Task: estimate the vdW-DF2 result for HBr adsorbed on the clean Ta(110) surface (coverage 0.81 per nm², reacted: split into Br (on Ta) and H (on Ta), 1 Br-H bond opened) (remark: the same calculation in r2SCAN+rVV10 missed its lab check; other products may be lower).
Answer: reactive adsorption energy relative to the gas-phase molecule (negative = exothermic) -3.17 eV

Q: What does r2SCAN give for an O atom (bonded to 2 In, 1 Ga and 1 Zn; 2.53 Å from the defect) at an O vacancy holding two H (charge 0; as two H on metals; the missing O was bonded to 2 In and 2 Zn; nearest metals Zn at 2.1 Å, In at 2.2 Å, Zn at 2.6 Å, In at 3.2 Å and Ga at 3.4 Å) in underdense amorphous InGaZnO₄ of density 5.24 g/cm³ (remark: not checked against measurements; a learned potential made the glass; includes a lasting rearrangement of the glass; with the core hole its sign may differ)?
A: The O 1s XPS binding energy shift (initial-state approximation) referenced to the mean of all O sites in the defect-free film is 0.48 eV and the initial-state O 1s core-level binding energy shift relative to the same atom in the defect-free structure is -0.02 eV.